SevenNet-l3i5 (machine-learned potential) predicts that tetragonal CoCu₂Sc (P4/mmm, #123) has an elastic stiffness coefficient c44 of 61.82 GPa and a Hill-averaged Poisson ratio of 0.368. PET-OMAD-S (machine-learned potential) predicts that trigonal In₂Al₄P₃Bi₃ (P3m1, #156) has an elastic stiffness coefficient c44 of 17.29 GPa, a Hill-averaged Poisson ratio of 0.343, a polycrystalline P-wave velocity of 3.801 km s⁻¹, a transverse elastic wave velocity in the polycrystal of 1.857 km s⁻¹ and an elastic Debye temperature θD of 206.3 K. PET-OMat-S (machine-learned potential) gives Co4Pd (I4/mmm) an elastic stiffness coefficient c44 of 124.7 GPa, a Hill-averaged Poisson ratio of 0.268, a polycrystalline P-wave velocity of 5.384 km s⁻¹, a transverse elastic wave velocity in the polycrystal of 3.030 km s⁻¹ and an elastic Debye temperature θD of 440.4 K. GGA-PBEsol predicts that trigonal InAl₅As₃Bi₃ (P3m1, #156) (in the InAl₅As₃Sb₃ lattice) has an elastic stiffness coefficient c44 of 23.49 GPa, a Hill-averaged Poisson ratio of 0.317, a polycrystalline P-wave velocity of 4.154 km s⁻¹, a transverse elastic wave velocity in the polycrystal of 2.151 km s⁻¹ and an elastic Debye temperature θD of 239.1 K.